{"compound": "low quartz (silicon dioxide)", "system": "silicon-site silver (Ag_Si)", "method": "r2SCAN with HSE06 band edges", "remark": "a further charge may be stable; the carriers may be the host's own; a charge may not be stable", "most positive thermodynamically stable charge state [e]": 3}
{"compound": "ordered Ga0.125Al0.875N", "space_group": "Cm", "system": "gallium-site beryllium (Be_Ga), an ordered alloy", "method": "DD-RSH-CAM", "remark": "a further charge may be stable; this method missed its lab check", "most positive thermodynamically stable charge state [e]": 1}
{"compound": "ordered AlSb0.5As0.5", "space_group": "P-4m2", "system": "aluminum-site iron (Fe_Al), an ordered alloy", "method": "r2SCAN+rVV10 with HSE06 band edges", "remark": "this method missed its lab check", "most positive thermodynamically stable charge state [e]": 0.00, "lowest stable charge state q [e]": -1}
{"compound": "ordered In0.25Al0.75As", "space_group": "P-43m", "system": "indium-site potassium (K_In), an ordered alloy", "method": "DD-RSH-CAM", "remark": "a charge may not be stable", "most positive thermodynamically stable charge state [e]": 2}
{"compound": "normal spinel magnesium aluminum oxide", "system": "aluminum-site cadmium (Cd_Al)", "method": "r2SCAN with HSE06 band edges", "remark": "a further charge may be stable; this method missed its lab check", "most positive thermodynamically stable charge state [e]": 0.00, "lowest stable charge state q [e]": -1}
{"compound": "HfZrO4", "space_group": "P21", "system": "Rh on Zr's site, an ordered alloy", "method": "DD-RSH-CAM", "remark": "the carriers may be the host's own; a charge may not be stable; a further charge may be stable", "most positive thermodynamically stable charge state [e]": 3}
{"compound": "ordered Ga0.25Al0.75P", "space_group": "P-43m", "system": "gallium-site carbon (C_Ga), an ordered alloy", "method": "DD-RSH-CAM", "remark": "this method missed its lab check", "most positive thermodynamically stable charge state [e]": 1, "lowest stable charge state q [e]": -1}
{"compound": "cubic cerium dioxide", "system": "interstitial gold (Au_i)", "method": "DD-RSH-CAM", "remark": "a further charge may be stable; a lower state may be missing; this method missed its lab check", "most positive thermodynamically stable charge state [e]": 5, "lowest stable charge state q [e]": 0.00}